Relaxed structures from a DFT study of interstitial N near the interface of amorphous HfO2 on amorphous InGaZn4O7

They can include metastable forms and reference structures, such as a clean host or a free molecule. Learned potentials proposed many of the starting structures, and made any amorphous part.

A periodic cell (Ga11Hf40In11NO157Zn44, net moment 1 μB), relaxed in r2SCAN:
264
Lattice="11 0 0 0 11 0 0 0 26.5684" pbc="T T T"
O 4.407 8.618 0.164
O 0.002 7.189 0.573
O 2.966 6.499 0.654
In 1.429 2.583 0.814
O 6.812 8.973 0.883
O 9.729 9.525 0.871
Zn 0.18 10.807 1.055
Zn 7.35 7.135 1.196
O 6.17 5.564 1.324
Zn 5.911 1.802 1.437
O 1.325 4.532 1.516
Zn 2.864 8.381 1.452
O 1.878 9.983 1.49
O 5.184 10.982 1.507
In 8.002 10.532 1.579
O 10.857 1.599 2.011
Zn 4.42 6.022 1.967
Zn 3.334 0.1 2.132
Zn 10.181 7.946 2.193
O 7.805 1.458 2.307
O 2.618 1.896 2.442
Zn 5.54 9.167 2.482
O 5.411 3.252 2.585
O 8.902 4.133 2.731
Zn 6.935 4.384 2.697
Ga 9.304 2.373 2.785
O 8.439 7.293 2.828
O 4.259 7.816 2.874
Zn 1.48 5.201 3.266
O 3.465 5.439 3.629
O 7.054 9.97 3.565
Zn 1 1.858 3.696
In 3.736 3.226 3.726
O 0.114 6.523 3.676
O 10.281 9.195 3.914
O 3.998 10.605 3.989
In 9.046 5.729 4.149
Zn 5.798 0.254 4.371
O 9.975 1.886 4.518
O 1.732 3.531 4.462
Zn 8.219 8.721 4.474
O 7.079 4.916 4.629
Ga 3.652 7.077 4.59
O 2.209 8.366 4.577
Zn 10.163 10.955 4.722
Ga 0.419 7.974 4.778
O 5.034 2.076 5.028
O 1.289 0.319 5.082
Ga 2.755 10.052 5.156
Zn 6.363 3.388 5.467
O 8.279 7.224 5.693
O 5.057 7.402 5.727
Zn 1.05 4.698 5.937
O 10.05 4.974 5.883
Zn 9.568 3.079 6.105
Zn 6.533 6.165 6.112
O 8.899 10.406 6.096
O 2.368 6.101 6.293
O 6.02 10.862 6.372
Ga 1.195 1.371 6.632
O 0.097 7.957 6.581
O 7.773 2.438 6.726
Zn 4.682 1.319 6.762
Zn 5.373 9.009 6.752
Ga 7.697 0.521 6.931
O 0.46 3.006 6.935
O 5.354 4.518 6.882
O 3.315 9.528 6.875
In 9.473 6.592 7.339
O 2.861 1.159 7.402
Zn 10.201 9.583 7.366
Zn 3.714 5.312 7.478
Zn 1.99 7.664 7.559
O 0.117 0.31 7.698
O 7.632 5.543 7.978
In 6.593 3.666 8.412
O 6.357 8.362 8.352
O 5.245 2.029 8.498
Ga 2.675 10.477 8.457
O 7.717 0.286 8.744
Zn 0.65 3.899 8.725
O 10.695 5.585 8.739
O 3.507 6.912 8.85
O 9.415 8.407 8.753
O 1.48 9.099 8.835
O 2.612 4.159 8.888
Zn 3.327 2.371 9.202
Ga 0.245 0.939 9.435
Zn 4.642 8.374 9.455
Zn 5.757 0.559 9.621
In 6.738 6.472 9.613
O 4.207 10.269 9.588
O 2.048 0.787 9.828
O 10.676 2.609 9.812
In 7.72 9.358 9.798
O 5.353 4.902 10.03
In 10.966 8.955 10.31
Zn 8.281 1.367 10.42
O 7.378 3.131 10.401
In 3.298 5.52 10.447
O 10.115 10.889 10.381
Ga 10.288 5.929 10.473
O 8.436 6.133 10.882
O 6.055 8.007 10.863
O 4.082 2.106 11.033
O 0.55 7.121 11.073
O 6.914 10.995 11.09
Zn 5.582 3.362 11.356
O 8.946 8.875 11.499
In 3.332 10.992 11.52
Zn 8.419 4.279 11.635
O 10.42 4.56 11.725
Zn 10.772 2.636 11.771
O 1.59 9.799 11.918
O 2.289 4.598 12.07
O 3.715 6.893 12.097
Zn 2.072 7.96 12.175
Zn 9.422 10.635 12.243
O 9.086 1.606 12.289
Zn 2.745 2.672 12.389
Zn 8.303 7.398 12.55
Ga 5.169 7.952 12.581
O 4.713 9.745 12.582
Zn 6.384 10.78 12.937
O 1.019 1.827 12.966
Zn 0.571 5.448 13.07
O 5.144 4.012 13.158
O 3.705 0.944 13.449
O 6.551 7.023 13.416
O 8.18 4.107 13.558
Zn 3.488 5.125 13.603
Zn 1.052 10.868 13.685
O 6.541 1.615 13.776
O 1.391 7.119 13.774
Ga 8.271 2.275 13.859
O 9.55 6.665 13.879
O 10.214 9.973 13.873
Zn 6.481 5.084 13.974
Zn 10.748 8.124 14.326
O 7.166 9.583 14.275
O 2.949 3.21 14.389
O 10.934 4.27 14.633
Zn 4.078 10.264 14.593
Hf 4.803 2.234 14.668
O 4.521 8.205 14.712
O 2.186 9.721 14.876
Hf 1.137 2.692 14.984
O 9.318 1.523 15.173
Hf 9.281 5.259 15.34
O 3.108 5.755 15.425
Hf 2.58 7.713 15.417
Hf 8.744 10.321 15.364
Hf 6.506 7.837 15.526
O 0.986 0.852 15.595
O 7.263 5.888 15.61
O 4.764 0.682 16.007
O 5.104 3.763 16.023
O 8.469 8.34 16.107
O 8.199 3.753 16.221
O 0.645 7.936 16.155
O 7.535 0.456 16.536
O 10.249 9.994 16.619
O 1.835 3.304 16.81
Hf 1.31 10.272 16.864
O 5.37 6.556 17.008
O 5.871 9.091 17.006
Hf 3.385 4.627 17.106
O 9.817 6.02 17.126
Hf 8.735 2.061 17.21
O 2.899 8.767 17.185
Hf 6.595 4.696 17.366
Hf 10.093 8.027 17.459
Hf 5.843 0.059 17.659
O 1.939 0.689 18.085
O 10.251 3.505 18.052
Hf 4.462 7.907 18.189
O 10.149 1.02 18.289
O 7.236 2.834 18.314
O 2.965 6.21 18.309
Hf 0.899 2.294 18.524
O 4.876 4.245 18.488
O 7.675 5.785 18.732
O 0.323 9.379 18.651
O 8.74 8.649 18.909
O 7.487 0.251 19.004
O 4.724 9.863 18.962
O 5.084 1.469 19.2
O 2.299 3.783 19.229
Hf 9.552 5.087 19.183
O 0.288 6.835 19.342
Hf 9.362 10.586 19.556
O 5.627 7.399 19.825
Hf 4.175 3.21 20.082
Hf 1.841 5.654 20.087
Hf 7.201 1.955 20.3
Hf 7.653 7.674 20.289
O 8.647 3.607 20.357
Hf 1.048 8.739 20.381
O 0.603 1.979 20.526
Hf 4.341 10.948 20.549
O 2.752 7.556 20.597
O 2.381 10.281 20.555
O 8.981 1.092 20.835
O 10.927 4.652 20.755
O 8.98 6.388 20.912
O 5.895 3.387 21.081
O 10.871 10.32 21.053
O 3.312 1.646 21.163
O 3.568 4.991 21.187
O 8.367 9.479 21.301
O 6.155 0.49 21.425
Hf 9.978 2.717 21.595
Hf 4.662 7.366 21.657
Hf 1.568 0.687 21.826
O 4.693 9.426 21.891
O 6.695 7.971 22.146
O 10.902 7.972 22.103
O 1.394 5.944 22.314
Hf 10.213 5.861 22.452
O 7.884 2.517 22.624
O 5.707 5.866 22.648
Hf 6.571 10.03 22.735
Hf 9.871 9.872 22.843
Hf 6.553 4.041 22.935
O 10.825 1.111 22.954
O 1.73 3.267 22.959
O 1.626 9.703 23.001
O 10.287 3.932 23.242
Hf 2.966 4.683 23.151
O 8.24 5.494 23.357
O 3.546 7.271 23.352
Hf 1.514 7.7 23.483
O 8.278 10.893 23.537
O 4.611 3.456 23.582
O 2.373 0.984 23.758
O 8.739 8.31 23.93
Hf 7.049 7.02 24.034
O 5.748 0.539 24.215
Hf 0.58 2.449 24.482
O 10.944 6.716 24.518
O 5.984 8.831 24.508
Hf 7.766 1.51 24.648
O 10.799 9.643 24.741
Hf 4.096 1.884 24.846
O 7.098 3.512 24.88
O 2.471 5.68 24.876
Zn 9.164 4.132 24.958
Hf 1.869 10.437 24.997
O 9.543 2.128 25.122
O 5.598 6.097 25.257
O 2.166 8.417 25.286
Hf 3.926 7.187 25.467
O 2.472 2.85 25.584
O 3.684 0.011 25.747
Hf 9.877 8.137 25.665
O 0.175 4.006 25.798
O 0.825 0.868 26.032
N 8.221 6.678 25.992
Hf 5.575 10.173 26.053
O 7.306 0.378 26.3
Zn 5.945 4.39 26.265
O 8.767 5.499 26.314
O 5.147 2.585 26.377
Hf 1.112 5.672 26.431

A periodic cell (Ga11Hf40In11NO157Zn44, net moment 1 μB), relaxed in r2SCAN:
264
Lattice="11 0 0 0 11 0 0 0 26.5684" pbc="T T T"
O 4.361 8.585 0.154
O 10.876 7.101 0.554
O 2.819 6.499 0.731
In 1.546 2.492 0.822
O 6.768 8.932 0.915
O 9.739 9.504 0.895
Zn 7.356 7.077 1.094
Zn 0.17 10.801 1.065
O 6.182 5.522 1.32
Zn 5.924 1.668 1.513
O 1.264 4.426 1.48
Zn 2.829 8.37 1.508
O 1.836 9.961 1.589
In 7.996 10.469 1.582
O 5.152 10.896 1.557
Zn 4.408 6.028 1.93
O 10.89 1.579 2.025
Zn 3.326 0.032 2.203
Zn 10.159 7.935 2.189
O 7.827 1.4 2.328
O 2.663 1.854 2.475
O 5.416 3.234 2.505
Zn 5.553 9.092 2.507
O 8.904 4.105 2.687
Zn 6.935 4.365 2.733
Ga 9.324 2.344 2.77
O 8.425 7.232 2.782
O 4.24 7.779 2.89
Zn 1.493 5.154 3.209
O 3.478 5.395 3.596
O 0.136 6.491 3.65
O 7.058 9.925 3.582
Zn 1.009 1.837 3.707
In 3.773 3.209 3.727
O 10.262 9.156 3.923
In 9.067 5.701 4.122
O 3.997 10.59 4.055
Zn 5.811 0.202 4.389
O 1.751 3.51 4.446
O 9.976 1.87 4.517
Zn 8.223 8.679 4.468
O 7.106 4.874 4.638
Ga 3.63 7.016 4.617
O 2.205 8.34 4.576
Zn 10.157 10.931 4.723
Ga 0.419 7.94 4.767
O 5.073 2.063 5.008
O 1.274 0.287 5.091
Ga 2.738 10.017 5.185
Zn 6.404 3.353 5.503
O 8.294 7.187 5.676
O 5.066 7.372 5.716
Zn 1.071 4.683 5.908
O 10.07 4.956 5.864
Zn 9.586 3.062 6.104
Zn 6.545 6.141 6.108
O 8.909 10.384 6.109
O 2.411 6.09 6.246
O 6.024 10.843 6.387
Ga 1.196 1.351 6.635
O 0.113 7.93 6.577
Zn 4.69 1.308 6.748
O 7.794 2.416 6.741
Zn 5.374 8.979 6.745
Ga 7.708 0.498 6.942
O 0.484 2.999 6.927
O 5.364 4.496 6.881
O 3.302 9.472 6.896
In 9.484 6.574 7.33
O 2.871 1.123 7.382
Zn 10.223 9.564 7.374
Zn 3.726 5.301 7.481
Zn 2.014 7.675 7.544
O 0.105 0.313 7.704
O 7.639 5.529 7.971
O 6.36 8.346 8.347
In 6.594 3.657 8.428
O 5.244 2.017 8.491
Ga 2.678 10.465 8.467
Zn 0.662 3.89 8.719
O 10.704 5.573 8.731
O 7.714 0.273 8.755
O 3.505 6.906 8.838
O 9.415 8.394 8.753
O 1.461 9.103 8.832
O 2.625 4.156 8.879
Zn 3.335 2.366 9.2
Ga 0.248 0.938 9.441
Zn 4.646 8.365 9.455
Zn 5.758 0.552 9.626
In 6.747 6.471 9.604
O 4.208 10.259 9.593
O 2.056 0.792 9.821
O 10.688 2.611 9.814
In 7.72 9.351 9.804
O 5.36 4.902 10.027
In 10.96 8.957 10.318
Zn 8.283 1.357 10.436
O 7.377 3.122 10.407
In 3.303 5.521 10.447
O 10.115 10.897 10.394
Ga 10.295 5.926 10.463
O 8.443 6.132 10.871
O 6.067 8.01 10.857
O 4.087 2.11 11.033
O 0.554 7.118 11.067
O 6.913 10.995 11.101
Zn 5.583 3.364 11.37
O 8.955 8.88 11.502
In 3.335 10.999 11.527
Zn 8.424 4.278 11.629
O 10.423 4.56 11.719
Zn 10.771 2.635 11.776
O 1.59 9.806 11.913
O 2.295 4.605 12.07
O 3.722 6.912 12.077
Zn 2.075 7.967 12.167
O 9.085 1.608 12.304
Zn 9.423 10.637 12.261
Zn 2.746 2.676 12.391
Zn 8.309 7.397 12.54
Ga 5.174 7.965 12.579
O 4.721 9.757 12.581
O 1.022 1.826 12.966
Zn 6.387 10.797 12.954
Zn 0.564 5.46 13.066
O 5.137 4.026 13.165
O 6.561 7.042 13.41
O 3.714 0.956 13.453
O 8.171 4.112 13.548
Zn 3.472 5.124 13.623
Zn 1.05 10.875 13.69
O 6.536 1.633 13.788
O 1.402 7.123 13.765
Ga 8.27 2.282 13.877
O 9.561 6.664 13.858
O 10.217 9.976 13.89
Zn 6.475 5.106 13.963
Zn 10.75 8.121 14.332
O 7.175 9.603 14.29
O 2.944 3.218 14.386
O 10.928 4.268 14.618
Zn 4.08 10.277 14.593
Hf 4.799 2.255 14.682
O 4.531 8.217 14.704
O 2.188 9.733 14.868
Hf 1.132 2.697 14.986
O 9.325 1.535 15.189
Hf 9.266 5.253 15.312
O 3.102 5.763 15.445
Hf 2.592 7.724 15.407
Hf 8.76 10.319 15.395
Hf 6.52 7.861 15.53
O 0.984 0.861 15.606
O 7.25 5.901 15.599
O 4.756 0.697 16.014
O 5.085 3.778 16.049
O 0.655 7.937 16.143
O 8.481 8.342 16.109
O 8.176 3.755 16.206
O 7.533 0.466 16.543
O 10.261 9.99 16.66
O 1.831 3.321 16.81
Hf 1.32 10.27 16.867
O 5.369 6.58 17.012
O 5.883 9.11 17.02
Hf 3.372 4.659 17.146
O 9.795 6.011 17.081
Hf 8.724 2.078 17.222
O 2.922 8.784 17.165
Hf 6.59 4.728 17.363
Hf 10.134 7.996 17.483
Hf 5.833 0.081 17.662
O 1.932 0.693 18.096
O 10.235 3.514 18.052
Hf 4.465 7.927 18.195
O 10.143 1.031 18.3
O 7.235 2.887 18.322
O 2.964 6.255 18.346
Hf 0.895 2.307 18.506
O 4.88 4.296 18.511
O 0.42 9.306 18.638
O 7.679 5.848 18.721
O 8.765 8.67 18.907
O 7.469 0.31 19.004
O 4.719 9.893 18.977
O 5.083 1.518 19.209
O 2.299 3.822 19.219
Hf 9.567 5.122 19.164
O 0.196 6.725 19.234
Hf 9.314 10.617 19.571
O 5.586 7.396 19.852
Hf 4.175 3.27 20.109
Hf 1.794 5.667 20.11
Hf 7.182 2.023 20.305
Hf 7.636 7.678 20.253
O 8.625 3.646 20.38
Hf 1.09 8.834 20.422
O 0.598 2.022 20.506
Hf 4.355 0.002 20.561
O 2.396 10.351 20.607
O 2.704 7.563 20.672
O 10.906 4.661 20.75
O 8.943 1.139 20.854
O 8.927 6.397 20.94
O 10.855 10.383 21.023
O 5.895 3.464 21.116
O 3.32 1.703 21.167
O 3.528 4.977 21.254
O 8.327 9.533 21.264
O 6.144 0.555 21.432
Hf 9.979 2.756 21.571
Hf 4.664 7.386 21.713
Hf 1.563 0.784 21.835
O 4.703 9.449 21.89
O 10.938 7.954 22.008
O 6.698 7.978 22.121
O 1.363 5.892 22.314
Hf 10.165 5.889 22.47
O 7.83 2.563 22.713
Hf 6.614 10.049 22.681
O 5.701 5.903 22.765
Hf 9.908 9.9 22.839
O 1.667 3.183 22.908
O 10.817 1.149 22.959
Hf 6.487 4.055 23.02
O 1.499 9.697 22.987
O 10.268 3.933 23.222
Hf 2.878 4.607 23.201
O 3.525 7.315 23.399
Hf 1.482 7.65 23.447
O 8.257 5.469 23.457
O 8.287 10.909 23.532
O 4.573 3.394 23.577
O 2.393 0.945 23.747
O 8.868 8.287 23.725
Hf 7.172 7.138 24.036
O 5.718 0.605 24.207
O 10.868 6.741 24.445
Hf 0.471 2.485 24.503
O 6.154 8.975 24.478
Hf 7.725 1.482 24.666
Hf 4.056 1.799 24.811
O 2.233 5.738 24.808
O 10.706 9.767 24.773
Zn 9.067 4.134 24.908
O 7.108 3.551 25.043
Hf 1.785 10.422 24.96
O 9.507 2.081 25.131
N 5.672 6.312 25.291
O 2.032 8.417 25.292
O 2.377 2.955 25.507
O 4.777 5.329 25.524
Hf 3.737 7.164 25.512
Hf 9.85 8.137 25.638
O 3.631 10.935 25.722
O 10.901 4.103 25.756
O 8.188 7.084 25.895
O 0.836 0.9 26.055
Hf 5.542 10.142 26.063
O 7.269 0.35 26.327
O 5.044 2.34 26.436
Hf 1.002 5.624 26.439
Zn 5.917 4.053 26.564

A periodic cell (Ga11Hf40In11NO157Zn44, net moment 1 μB), relaxed in r2SCAN:
264
Lattice="11 0 0 0 11 0 0 0 26.5684" pbc="T T T"
O 4.439 8.668 0.133
O 7.007 9.037 0.425
O 3.031 6.526 0.581
O 0.022 7.166 0.612
In 1.532 2.598 0.769
Zn 7.837 6.41 0.964
O 9.756 9.571 1.003
Zn 0.198 10.846 1.081
Zn 5.991 1.731 1.247
O 6.225 5.372 1.337
O 1.448 4.544 1.43
Zn 2.864 8.385 1.368
O 1.89 9.994 1.523
O 5.309 10.831 1.514
In 7.993 10.544 1.605
Zn 4.521 6.087 1.886
Zn 3.409 0.095 2.018
O 10.95 1.638 2.021
Zn 10.212 7.994 2.232
O 2.711 1.877 2.381
O 7.892 1.382 2.501
O 5.561 2.967 2.637
O 8.525 7.1 2.617
O 8.956 4.1 2.684
Zn 6.966 4.219 2.75
Ga 9.395 2.349 2.821
Zn 5.385 9.233 2.805
O 4.222 7.781 2.854
Zn 1.57 5.196 3.184
O 7.077 9.89 3.54
O 3.58 5.389 3.557
Zn 1.103 1.851 3.665
In 3.824 3.213 3.664
O 0.207 6.498 3.68
O 4.128 10.574 3.948
O 10.301 9.164 3.97
In 9.094 5.724 4.103
Zn 5.919 0.413 4.304
O 1.808 3.533 4.398
O 10.084 1.88 4.555
O 7.145 4.872 4.631
Ga 3.661 6.998 4.607
O 2.267 8.372 4.59
Zn 8.276 8.872 4.682
Zn 10.269 10.956 4.736
Ga 0.488 7.948 4.779
O 1.395 0.323 5.062
O 5.043 2.096 5.074
Ga 2.853 10.05 5.123
Zn 6.405 3.375 5.51
O 8.328 7.219 5.642
O 5.123 7.415 5.656
O 10.099 4.98 5.849
Zn 1.105 4.705 5.856
Zn 9.631 3.088 6.112
Zn 6.573 6.16 6.074
O 8.948 10.371 6.083
O 2.47 6.104 6.2
O 6.104 10.869 6.302
Ga 1.254 1.392 6.606
O 0.16 7.922 6.582
O 7.839 2.43 6.727
Zn 5.426 9.012 6.713
Zn 4.737 1.27 6.778
Ga 7.758 0.519 6.931
O 0.549 3.043 6.905
O 5.403 4.536 6.887
O 3.4 9.557 6.857
In 9.511 6.586 7.317
O 2.903 1.166 7.404
Zn 10.319 9.575 7.388
Zn 3.748 5.303 7.478
Zn 2.038 7.673 7.539
O 0.104 0.375 7.646
O 7.675 5.55 7.959
O 6.388 8.37 8.323
In 6.627 3.674 8.423
Ga 2.718 10.492 8.445
O 5.287 2.025 8.496
O 7.745 0.284 8.739
Zn 0.693 3.908 8.706
O 10.729 5.583 8.719
O 9.45 8.413 8.732
O 3.511 6.93 8.816
O 1.458 9.156 8.756
O 2.657 4.175 8.872
Zn 3.359 2.378 9.194
Ga 0.265 0.953 9.407
Zn 4.678 8.377 9.432
In 6.779 6.483 9.594
O 4.228 10.268 9.587
Zn 5.774 0.573 9.654
O 2.066 0.794 9.812
O 10.712 2.626 9.792
In 7.755 9.364 9.785
O 5.382 4.919 10.016
In -0.001 8.975 10.313
Zn 8.306 1.366 10.424
O 7.399 3.134 10.4
In 3.321 5.537 10.442
O 10.136 10.909 10.366
Ga 10.324 5.935 10.453
O 6.089 8.019 10.838
O 8.472 6.142 10.861
O 4.107 2.106 11.021
O 0.6 7.126 11.019
O 6.944 10.995 11.094
Zn 5.597 3.375 11.358
O 8.985 8.884 11.485
In 3.339 10.992 11.52
Zn 8.446 4.292 11.625
O 10.446 4.567 11.709
Zn 10.787 2.638 11.757
O 1.592 9.795 11.889
O 2.314 4.6 12.059
O 3.736 6.924 12.053
Zn 2.084 7.959 12.171
O 9.102 1.609 12.291
Zn 9.445 10.641 12.251
Zn 2.754 2.666 12.381
Zn 8.326 7.411 12.536
Ga 5.191 7.964 12.565
O 4.737 9.755 12.566
O 1.027 1.812 12.948
Zn 6.403 10.788 12.949
Zn 0.575 5.441 13.078
O 5.143 4.019 13.154
O 3.711 0.94 13.441
O 6.576 7.042 13.395
O 8.175 4.106 13.534
Zn 3.478 5.096 13.624
Zn 1.05 10.863 13.689
O 6.542 1.623 13.78
O 1.398 7.111 13.756
Ga 8.276 2.276 13.864
Zn 6.479 5.105 13.945
O 9.561 6.662 13.86
O 10.216 9.965 13.887
Zn 10.754 8.113 14.347
O 7.182 9.597 14.293
O 2.938 3.196 14.377
O 10.919 4.251 14.613
Zn 4.082 10.261 14.588
Hf 4.8 2.236 14.677
O 4.535 8.205 14.693
O 2.187 9.708 14.849
Hf 1.124 2.675 14.979
O 9.319 1.519 15.18
Hf 9.26 5.248 15.31
O 3.092 5.745 15.429
Hf 2.591 7.708 15.405
Hf 8.763 10.304 15.408
Hf 6.515 7.85 15.538
O 0.991 0.835 15.594
O 7.241 5.891 15.589
O 4.764 0.678 16.004
O 5.066 3.76 16.027
O 8.471 8.335 16.131
O 8.163 3.744 16.19
O 0.657 7.904 16.151
O 7.549 0.437 16.578
O 10.279 9.961 16.657
O 1.807 3.292 16.796
Hf 1.328 10.251 16.871
O 5.361 6.572 17.006
O 5.875 9.095 17.035
Hf 3.341 4.636 17.131
O 9.778 6.001 17.079
O 2.925 8.773 17.149
Hf 8.721 2.078 17.211
Hf 6.572 4.706 17.35
Hf 10.134 7.981 17.505
Hf 5.825 0.062 17.677
O 1.91 0.678 18.108
O 10.216 3.493 18.053
Hf 4.457 7.915 18.199
O 10.109 0.999 18.304
O 7.217 2.837 18.308
O 2.946 6.237 18.327
Hf 0.864 2.289 18.525
O 4.851 4.27 18.48
O 7.654 5.789 18.703
O 0.444 9.288 18.652
O 8.78 8.661 18.952
O 4.657 9.896 18.966
O 7.421 0.242 19.059
O 5.069 1.494 19.211
O 2.255 3.81 19.188
Hf 9.533 5.113 19.169
O 0.168 6.701 19.213
Hf 9.295 10.619 19.601
O 5.598 7.411 19.85
Hf 4.142 3.242 20.074
Hf 1.759 5.663 20.091
Hf 7.157 1.99 20.313
Hf 7.625 7.696 20.316
O 8.602 3.634 20.378
O 0.531 2.006 20.519
Hf 1.063 8.836 20.451
O 2.67 7.543 20.644
Hf 4.327 10.998 20.569
O 2.363 10.338 20.698
O 10.866 4.666 20.798
O 8.93 1.139 20.86
O 8.954 6.411 20.883
O 3.27 1.705 21.14
O 5.866 3.448 21.07
O 10.794 10.349 21.073
O 3.453 4.914 21.206
O 8.278 9.503 21.336
O 6.119 0.543 21.472
Hf 9.931 2.777 21.61
Hf 4.647 7.359 21.705
O 4.748 9.435 21.82
Hf 1.515 0.805 21.885
O 10.903 7.93 22.06
O 6.692 7.875 22.209
O 1.359 5.894 22.339
Hf 10.105 5.912 22.489
O 7.82 2.528 22.663
Hf 6.588 9.978 22.674
O 5.449 5.846 22.764
O 1.559 3.09 22.868
Hf 6.483 4.112 22.937
Hf 9.918 9.835 22.941
O 10.753 1.125 23.035
Hf 2.819 4.531 23.128
O 1.316 9.723 23.062
O 8.069 5.51 23.214
O 10.179 3.989 23.299
O 3.515 7.586 23.36
O 4.519 3.409 23.539
Hf 1.489 7.661 23.487
O 8.251 10.824 23.642
O 2.491 0.838 23.719
O 8.867 8.159 23.841
O 5.68 0.607 24.259
Hf 7.136 7.069 24.255
O 5.903 8.887 24.44
Hf 0.383 2.536 24.533
O 10.985 6.697 24.537
Hf 7.721 1.558 24.586
Hf 4.015 1.878 24.8
O 2.512 5.752 24.761
O 6.995 3.54 24.894
O 10.676 9.673 24.916
Hf 1.759 10.434 25.014
Zn 9.067 4.305 25.099
O 9.422 2.245 25.227
O 2.101 8.445 25.325
O 2.343 2.958 25.405
O 5.612 6.143 25.374
Hf 3.972 7.275 25.383
O 8.567 6.076 25.742
O 0.071 4.124 25.828
Hf 9.809 8.06 25.765
O 3.582 0.073 25.864
O 0.787 0.947 26.034
Hf 5.484 10.272 25.965
Zn 5.793 4.351 26.24
N 7.7 8.15 26.282
O 7.168 0.598 26.407
O 4.91 2.624 26.424
Hf 1.163 5.729 26.36
